Relaxed structures from a DFT study of Mo on Si's site at the perfect 60° dislocation in Si (Fd-3m)

They can include metastable forms and reference structures, such as a clean host or a free molecule. Learned potentials proposed many of the starting structures, and made any amorphous part.

The defect in the dipole's cell (MoSi575, charge +2, net moment 1.3 μB), relaxed in r2SCAN:
576
Lattice="18.2425 -18.9558 -1.0481 21.6862 18.9558 0.6063 0 0 15.3992" pbc="T T T"
Si 23.825 -0.412 -0.206
Si 17.629 -2.761 -0.07
Si 19.815 -16.204 0.014
Si 22.102 -15.405 0.023
Si 20.056 -6.719 0.045
Si 22.27 -5.923 0.042
Si 15.477 -3.596 0
Si 22.112 -3.555 -0.043
Si 24.333 -2.746 -0.025
Si 15.47 -15.434 0.069
Si 15.635 -13.082 0.138
Si 22.274 -13.035 0.071
Si 17.843 -12.252 0.089
Si 24.549 -12.271 0.109
Si 17.895 -9.891 0.105
Si 24.598 -9.875 0.104
Si 20.107 -9.085 0.079
Si 13.504 -6.829 0.144
Si 26.85 -6.647 0.112
Si 15.647 -5.949 0.082
Si 29.112 -3.304 0.11
Si 11.297 -3.176 0.14
Si 13.549 -9.146 0.176
Si 26.854 -9.075 0.161
Si 29.101 -5.759 0.173
Si 11.35 -9.873 0.348
Si 10.889 -0.928 0.328
Si 31.53 -2.612 0.369
Si 32.119 -0.268 0.442
Si 9.131 -6.145 0.48
Si 38.775 -0.426 0.52
Si 34.432 0.413 0.53
Si 6.916 -6.791 0.602
Si 9.143 -3.859 0.59
Si 34.933 2.736 0.735
Si 4.99 -2.748 0.758
Si 30.821 3.883 0.923
Si 33.043 6.779 0.89
Si 5.428 -0.412 0.971
Si 7.703 0.31 1.039
Si 1.129 0.409 0.978
Si 30.826 6.161 1.035
Si 8.398 2.619 1.132
Si 28.607 9.857 1.135
Si 10.841 3.289 1.337
Si 10.842 5.742 1.292
Si 26.474 6.75 1.285
Si 13.089 9.058 1.309
Si 26.42 9.091 1.276
Si 24.304 13.062 1.346
Si 28.693 3.158 1.369
Si 17.678 5.911 1.425
Si 24.315 5.911 1.364
Si 13.095 6.632 1.354
Si 19.89 6.707 1.421
Si 19.838 9.071 1.395
Si 15.343 9.863 1.371
Si 22.05 9.872 1.368
Si 22.097 12.233 1.394
Si 15.388 12.26 1.373
Si 17.662 13.022 1.414
Si 24.458 15.415 1.423
Si 29.257 0.847 1.485
Si 15.623 2.725 1.487
Si 22.316 2.74 1.523
Si 17.833 3.545 1.505
Si 24.478 3.554 1.456
Si 17.824 15.391 1.467
Si 20.11 16.185 1.479
Si 13.975 -0.456 1.667
Si 20.544 -0.418 1.708
Si 27.259 -0.33 1.712
Si 16.115 0.388 1.653
Si 22.727 0.402 1.717
Si 18.748 -15.404 1.949
Si 18.758 -3.567 1.871
Si 25.559 -3.499 1.936
Si 14.377 -2.805 1.918
Si 20.946 -2.763 1.859
Si 16.509 -16.241 1.975
Si 18.929 -13.042 2.004
Si 21.169 -12.24 1.996
Si 21.224 -9.87 2.004
Si 16.806 -9.094 2.036
Si 23.463 -9.08 2.018
Si 16.744 -6.741 2.008
Si 23.428 -6.698 1.979
Si 18.93 -5.927 1.962
Si 25.666 -5.886 2.016
Si 12.363 -3.904 2.046
Si 27.822 -2.643 1.986
Si 14.595 -12.252 2.074
Si 14.622 -9.917 2.098
Si 27.977 -9.922 2.106
Si 30.233 -6.62 2.128
Si 12.44 -6.186 2.121
Si 32.52 -5.878 2.247
Si 10.243 -9.159 2.309
Si 32.642 -3.49 2.289
Si 10.234 -6.859 2.369
Si 34.983 -2.761 2.355
Si 35.463 -0.426 2.443
Si 5.867 -5.968 2.548
Si 8.125 -2.951 2.548
Si 37.742 0.379 2.46
Si 31.364 0.713 2.454
Si 5.938 -3.64 2.652
Si 33.992 3.637 2.69
Si 10.842 -0.893 2.773
Si 31.789 2.986 2.798
Si 34.078 5.962 2.789
Si 2.178 -0.4 2.903
Si 4.467 0.404 2.938
Si 8.563 -0.668 2.96
Si 4.949 2.741 2.996
Si 29.722 6.845 2.993
Si 29.701 9.144 3.045
Si 7.297 3.464 3.059
Si 7.421 5.856 3.091
Si 27.569 6.023 3.218
Si 9.71 6.598 3.193
Si 11.965 9.901 3.215
Si 25.322 9.905 3.199
Si 25.352 12.24 3.247
Si 12.148 2.625 3.317
Si 14.287 5.876 3.299
Si 21.014 5.913 3.347
Si 16.521 6.691 3.337
Si 23.204 6.712 3.294
Si 16.482 9.072 3.305
Si 23.144 9.069 3.279
Si 18.721 9.859 3.32
Si 18.772 12.228 3.335
Si 21.013 13.026 3.329
Si 18.997 2.746 3.448
Si 25.555 2.775 3.404
Si 14.397 3.493 3.376
Si 21.183 3.555 3.432
Si 27.64 3.69 3.38
Si 21.186 15.388 3.393
Si 23.429 16.217 3.373
Si 12.69 0.307 3.496
Si 17.225 -0.423 3.618
Si 19.392 0.399 3.606
Si 26.111 0.475 3.633
Si 23.938 -0.404 3.654
Si 15.488 -3.6 3.845
Si 22.113 -3.558 3.805
Si 17.638 -2.766 3.786
Si 24.332 -2.749 3.827
Si 19.816 -16.203 3.863
Si 15.474 -15.433 3.915
Si 22.099 -15.399 3.872
Si 22.272 -13.032 3.92
Si 17.849 -12.253 3.94
Si 20.108 -9.086 3.928
Si 20.055 -6.72 3.892
Si 15.647 -5.954 3.937
Si 22.27 -5.925 3.89
Si 11.22 -2.993 3.853
Si 15.641 -13.077 3.981
Si 24.546 -12.269 3.956
Si 17.896 -9.891 3.955
Si 24.596 -9.876 3.953
Si 26.852 -9.079 4.011
Si 13.517 -6.868 4.049
Si 26.846 -6.654 3.966
Si 29.099 -5.774 4.029
Si 29.1 -3.326 3.982
Si 13.552 -9.178 4.055
Si 11.346 -9.898 4.202
Si 31.524 -2.662 4.215
Si 9.14 -6.093 4.319
Si 6.924 -6.75 4.448
Si 9.137 -3.795 4.416
Si 38.784 -0.432 4.376
Si 32.147 -0.348 4.355
Si 34.452 0.401 4.383
Si 5.012 -2.75 4.623
Si 34.934 2.735 4.587
Si 33.027 6.752 4.745
Si 1.117 0.412 4.822
Si 30.808 3.799 4.794
Si 5.522 -0.423 4.863
Si 30.812 6.095 4.875
Si 7.87 0.29 4.977
Si 8.429 2.625 4.993
Si 28.601 9.9 4.986
Si 10.848 5.747 5.146
Si 26.431 6.847 5.101
Si 26.401 9.159 5.112
Si 10.856 3.297 5.196
Si 24.302 5.935 5.22
Si 13.1 6.635 5.205
Si 13.091 9.06 5.161
Si 19.838 9.072 5.245
Si 15.346 9.859 5.223
Si 22.052 9.872 5.214
Si 22.098 12.235 5.244
Si 15.393 12.252 5.227
Si 24.311 13.053 5.198
Si 15.613 2.725 5.333
Si 28.728 2.974 5.328
Si 24.449 3.581 5.313
Si 17.675 5.91 5.274
Si 19.89 6.706 5.27
Si 17.666 13.015 5.265
Si 17.832 15.381 5.322
Si 24.471 15.411 5.282
Si 20.112 16.18 5.329
Si 22.301 2.747 5.37
Si 17.829 3.541 5.353
Si 13.843 -0.5 5.489
Si 20.555 -0.417 5.538
Si 16.012 0.377 5.486
Si 22.723 0.405 5.524
Si 27.264 -0.331 5.639
Si 18.762 -3.572 5.724
Si 20.947 -2.764 5.708
Si 16.514 -16.238 5.824
Si 18.754 -15.407 5.801
Si 21.169 -12.244 5.849
Si 23.42 -6.708 5.831
Si 18.936 -5.931 5.812
Si 12.29 -3.734 5.808
Si 25.544 -3.514 5.787
Si 14.38 -2.808 5.756
Si 27.793 -2.649 5.845
Si 18.931 -13.045 5.857
Si 14.603 -12.273 5.928
Si 21.221 -9.875 5.855
Si 16.808 -9.095 5.887
Si 23.46 -9.088 5.87
Si 16.751 -6.74 5.859
Si 12.391 -6.059 5.936
Si 25.655 -5.897 5.869
Si 14.636 -9.947 5.958
Si 27.976 -9.921 5.957
Si 30.233 -6.623 5.984
Si 10.246 -9.139 6.147
Si 32.522 -5.884 6.101
Si 32.645 -3.498 6.149
Si 10.225 -6.838 6.207
Si 34.988 -2.766 6.206
Si 35.479 -0.433 6.304
Si 37.754 0.379 6.315
Si 31.375 0.656 6.304
Si 5.882 -5.954 6.408
Si 8.187 -2.948 6.423
Si 29.093 0.878 6.403
Si 5.982 -3.625 6.518
Si 34.005 3.629 6.55
Si 34.083 5.954 6.639
Si 2.145 -0.398 6.742
Si 31.819 2.942 6.655
Si 4.42 0.413 6.753
Si 4.943 2.744 6.84
Si 29.712 6.859 6.816
Si 8.764 -0.723 6.917
Si 7.293 3.477 6.9
Si 7.417 5.864 6.937
Si 29.706 9.157 6.877
Si 27.506 6.178 7.032
Si 9.708 6.602 7.042
Si 27.569 3.899 7.114
Si 23.197 6.729 7.147
Si 23.142 9.083 7.134
Si 11.966 9.899 7.068
Si 25.325 9.912 7.066
Si 25.363 12.248 7.108
Si 12.153 2.595 7.176
Si 25.564 2.785 7.231
Si 14.397 3.484 7.23
Si 14.286 5.869 7.152
Si 21.013 5.915 7.199
Si 16.521 6.688 7.19
Si 16.481 9.07 7.159
Si 18.72 9.858 7.173
Si 18.768 12.228 7.192
Si 21.009 13.023 7.181
Si 21.175 15.386 7.248
Si 23.414 16.215 7.218
Si 18.993 2.746 7.298
Si 21.176 3.554 7.282
Si 17.218 -0.42 7.432
Si 12.755 0.281 7.42
Si 19.395 0.398 7.432
Si 23.82 -0.409 7.491
Si 25.959 0.433 7.456
Si 17.629 -2.761 7.629
Si 19.813 -16.208 7.722
Si 22.1 -15.408 7.728
Si 20.051 -6.725 7.745
Si 22.263 -5.93 7.742
Si 15.477 -3.597 7.699
Si 22.106 -3.564 7.655
Si 24.314 -2.744 7.672
Si 15.487 -15.438 7.771
Si 15.642 -13.085 7.839
Si 22.273 -13.038 7.774
Si 17.847 -12.254 7.791
Si 24.547 -12.275 7.811
Si 17.894 -9.893 7.806
Si 24.595 -9.88 7.805
Si 20.105 -9.089 7.779
Si 13.504 -6.83 7.843
Si 26.844 -6.654 7.816
Si 15.647 -5.949 7.782
Si 29.096 -3.315 7.83
Si 11.299 -3.172 7.84
Si 13.547 -9.148 7.874
Si 26.851 -9.08 7.863
Si 29.097 -5.767 7.881
Si 11.347 -9.876 8.043
Si 10.891 -0.924 8.027
Si 31.531 -2.645 8.065
Si 9.131 -6.138 8.18
Si 32.206 -0.339 8.223
Si 6.916 -6.779 8.304
Si 9.145 -3.853 8.29
Si 38.761 -0.426 8.257
Si 34.481 0.391 8.255
Si 34.958 2.723 8.434
Si 4.989 -2.747 8.46
Si 30.795 3.852 8.602
Si 33.034 6.775 8.581
Si 5.426 -0.411 8.673
Si 7.702 0.311 8.739
Si 1.12 0.405 8.696
Si 30.819 6.135 8.697
Si 8.397 2.619 8.832
Si 28.599 9.873 8.836
Si 29.031 0.932 8.852
Si 28.636 3.181 9.018
Si 10.842 3.289 9.037
Si 10.842 5.742 8.992
Si 26.424 6.836 8.992
Si 13.09 9.056 9.012
Si 26.396 9.149 8.99
Si 24.304 13.06 9.047
Si 24.449 3.584 9.137
Si 17.679 5.912 9.126
Si 24.291 5.936 9.07
Si 13.097 6.631 9.054
Si 19.892 6.708 9.121
Si 19.838 9.072 9.097
Si 15.344 9.863 9.078
Si 22.05 9.874 9.068
Si 22.097 12.234 9.095
Si 15.388 12.261 9.089
Si 17.662 13.022 9.123
Si 24.457 15.413 9.124
Si 15.626 2.725 9.188
Si 22.302 2.746 9.22
Si 17.836 3.546 9.206
Si 17.821 15.392 9.189
Si 20.107 16.184 9.19
Si 13.978 -0.455 9.367
Si 20.526 -0.418 9.404
Si 27.174 -0.307 9.4
Si 16.12 0.388 9.353
Si 22.697 0.403 9.398
Si 18.755 -3.571 9.571
Si 25.543 -3.503 9.629
Si 14.379 -2.805 9.618
Si 20.941 -2.763 9.556
Si 16.498 -16.244 9.691
Si 18.741 -15.407 9.657
Si 18.925 -13.046 9.708
Si 21.165 -12.243 9.698
Si 21.221 -9.874 9.705
Si 16.8 -9.1 9.736
Si 23.459 -9.085 9.719
Si 16.741 -6.746 9.708
Si 23.421 -6.704 9.679
Si 18.926 -5.931 9.662
Si 25.655 -5.888 9.716
Si 12.364 -3.903 9.745
Si 27.784 -2.616 9.683
Si 14.582 -12.264 9.769
Si 14.616 -9.927 9.796
Si 27.976 -9.923 9.807
Si 30.23 -6.625 9.832
Si 12.44 -6.185 9.82
Si 10.243 -9.158 10.004
Si 32.51 -5.865 9.962
Si 32.614 -3.469 10.021
Si 31.119 0.697 10.034
Si 10.234 -6.859 10.066
Si 34.959 -2.753 10.071
Si 8.126 -2.949 10.249
Si 35.394 -0.413 10.225
Si 37.698 0.38 10.199
Si 5.867 -5.965 10.252
Si 5.94 -3.638 10.354
Si 31.783 2.918 10.437
Si 33.976 3.61 10.369
Si 10.845 -0.893 10.472
Si 34.065 5.939 10.473
Si 2.181 -0.403 10.612
Si 4.469 0.403 10.643
Si 8.566 -0.667 10.659
Si 4.95 2.74 10.699
Si 29.723 6.838 10.662
Si 29.704 9.139 10.732
Si 7.297 3.463 10.76
Si 7.42 5.855 10.792
Si 27.544 6.093 10.892
Si 9.71 6.597 10.894
Si 11.965 9.898 10.916
Si 25.314 9.925 10.921
Si 12.15 2.624 11.017
Si 27.608 3.78 11.021
Si 14.288 5.875 11
Si 16.523 6.69 11.04
Si 23.196 6.723 11.002
Si 16.483 9.07 11.009
Si 23.14 9.078 10.988
Si 18.722 9.857 11.023
Si 18.773 12.226 11.042
Si 25.349 12.254 10.961
Si 21.014 13.024 11.033
Si 25.549 2.788 11.064
Si 14.398 3.492 11.077
Si 21.184 3.557 11.134
Si 21.01 5.915 11.053
Si 21.186 15.386 11.1
Si 23.431 16.214 11.077
Si 12.693 0.307 11.196
Si 18.999 2.746 11.154
Si 17.224 -0.424 11.322
Si 23.891 -0.4 11.336
Si 19.391 0.398 11.31
Si 26.044 0.472 11.299
Si 15.487 -3.604 11.545
Si 22.11 -3.558 11.503
Si 17.637 -2.768 11.486
Si 24.325 -2.739 11.521
Si 19.814 -16.203 11.567
Si 15.436 -15.441 11.62
Si 22.098 -15.398 11.574
Si 22.271 -13.032 11.621
Si 17.835 -12.258 11.64
Si 20.103 -9.089 11.628
Si 20.053 -6.723 11.592
Si 15.643 -5.959 11.637
Si 22.266 -5.925 11.589
Si 11.221 -2.994 11.553
Si 15.622 -13.085 11.681
Si 24.545 -12.269 11.657
Si 17.89 -9.896 11.655
Si 24.594 -9.876 11.653
Si 26.848 -9.078 11.711
Si 13.513 -6.876 11.748
Si 26.839 -6.654 11.664
Si 29.087 -5.774 11.724
Si 29.08 -3.33 11.663
Si 13.545 -9.188 11.753
Si 11.338 -9.914 11.895
Si 31.457 -2.596 11.924
Si 9.141 -6.095 12.018
Si 6.927 -6.757 12.147
Si 9.137 -3.797 12.115
Si 38.779 -0.431 12.086
Si 31.782 -0.211 12.132
Si 34.232 0.428 12.121
Si 5.015 -2.75 12.325
Si 34.884 2.727 12.292
Si 30.839 3.754 12.435
Si 33.018 6.73 12.431
Si 1.114 0.413 12.527
Si 30.805 6.06 12.535
Si 5.531 -0.424 12.563
Si 7.875 0.289 12.677
Si 8.432 2.625 12.693
Si 28.609 9.889 12.681
Si 28.769 2.839 12.801
Si 10.848 5.747 12.846
Si 26.435 6.844 12.802
Si 26.406 9.162 12.827
Si 10.857 3.297 12.896
Si 24.305 5.937 12.924
Si 13.1 6.634 12.905
Si 13.091 9.058 12.861
Si 19.838 9.069 12.949
Si 15.344 9.862 12.925
Si 22.051 9.872 12.921
Si 22.099 12.234 12.948
Si 15.39 12.257 12.932
Si 24.31 13.056 12.91
Si 15.613 2.723 13.035
Si 24.471 3.581 12.988
Si 17.675 5.906 12.978
Si 19.889 6.704 12.975
Si 17.663 13.018 12.968
Si 17.823 15.385 13.026
Si 24.474 15.413 12.988
Si 20.107 16.182 13.032
Si 22.314 2.754 13.075
Si 17.83 3.538 13.056
Si 13.843 -0.503 13.191
Si 20.556 -0.416 13.249
Si 27.292 -0.267 13.204
Si 16.012 0.375 13.189
Si 22.723 0.412 13.221
Si 18.762 -3.572 13.425
Si 20.948 -2.763 13.407
Si 16.496 -16.237 13.521
Si 18.741 -15.406 13.499
Si 21.167 -12.24 13.548
Si 23.428 -6.694 13.529
Si 18.934 -5.932 13.512
Si 12.289 -3.738 13.508
Si 25.562 -3.475 13.479
Si 14.379 -2.811 13.456
Si 27.815 -2.589 13.519
Si 18.926 -13.043 13.555
Si 14.579 -12.286 13.628
Si 21.223 -9.869 13.554
Si 16.801 -9.101 13.586
Si 23.463 -9.079 13.569
Si 16.748 -6.744 13.559
Si 12.391 -6.064 13.636
Si 25.665 -5.871 13.568
Si 14.626 -9.957 13.657
Si 27.976 -9.919 13.655
Si 30.231 -6.619 13.676
Si 10.25 -9.149 13.844
Si 32.513 -5.861 13.794
Si 32.619 -3.464 13.834
Si 10.224 -6.845 13.905
Si 34.967 -2.749 13.9
Si 35.409 -0.406 13.973
Si 37.714 0.384 14.002
Si 5.885 -5.961 14.107
Si 8.187 -2.951 14.122
Si 5.984 -3.631 14.217
Si 30.799 0.756 14.171
Si 33.939 3.604 14.253
Si 34.054 5.933 14.338
Si 2.158 -0.397 14.435
Si 4.429 0.415 14.449
Si 31.735 2.917 14.374
Si 4.947 2.746 14.538
Si 29.768 6.837 14.503
Si 8.765 -0.725 14.617
Si 7.296 3.479 14.6
Si 7.419 5.865 14.636
Si 29.711 9.143 14.572
Mo 28.302 1.415 14.724
Si 27.579 6.134 14.687
Si 9.709 6.603 14.742
Si 27.609 3.822 14.827
Si 23.146 9.076 14.837
Si 11.965 9.903 14.765
Si 25.332 9.9 14.779
Si 25.367 12.24 14.815
Si 12.152 2.593 14.876
Si 25.571 2.763 14.914
Si 14.394 3.482 14.93
Si 14.284 5.867 14.852
Si 21.017 5.911 14.903
Si 16.518 6.686 14.889
Si 23.205 6.721 14.853
Si 16.48 9.067 14.856
Si 18.718 9.856 14.872
Si 18.769 12.225 14.888
Si 21.008 13.022 14.88
Si 21.178 15.384 14.944
Si 23.416 16.219 14.917
Si 18.998 2.745 15.001
Si 21.185 3.551 14.986
Si 17.22 -0.42 15.136
Si 12.752 0.279 15.119
Si 19.399 0.398 15.141
Si 26 0.363 15.121
